First-principles data

Cu (Fm-3m), Mn-C pair (Mn on Cu's site and interstitial C), 108-site supercell, 4.05 Å apart, sharing 1 host neighbour, C beside 6 Cu | r²SCAN | magnetic moment of Mn 3.92 μB | magnetic moment of C 0.00 μB